First-principles data

| Compound | Symmetry | Functional | Remark | net spin moment [μB/atom] |
|---|---|---|---|---|
| MnP-type palladium monogermanide | - | r²SCAN | - | 0.0 |
| Th3CN2 | Immm | r²SCAN | - | 0.0 |
| CI₂Lu₂ | R3̄m | optB86b-vdW | - | 0.0 |
| LiMg₃ | P4/mmm | r²SCAN | - | 0.0 |
| O₁₆Pt₇Te | C2/m | r²SCAN | - | 0.0 |
| LiCaPt2Al2 | P-3m1 | r2SCAN+rVV10 | - | 0.0 |
| Al₃Ta₂Ti₃ | P6₃/mcm | r²SCAN | - | 0.0 |
| indium antimonate | I4₁md | r2SCAN+rVV10 | - | 0.0 |
| yttrium platinum antimonide | Pnma | r²SCAN | - | 0.0 |
| K2SrBr3Cl | C2 | r²SCAN | - | 0.0 |
| kyanite (Al2SiO5) | P-1 | r²SCAN | - | 0.0 |
| Ba₂F₆Zn | Cmce | r²SCAN | - | 0.0 |
| AlF₆Tl | R3̄ | optB86b-vdW | - | 0.0 |
| HfTa | Cmme | r2SCAN+rVV10 | - | 0.0 |
| GaPrSi | I4₁md | r²SCAN | 4f moments left out | 0.0 |
| AuCsCu₂S₂ | C2/m | r2SCAN+rVV10 | - | 0.0 |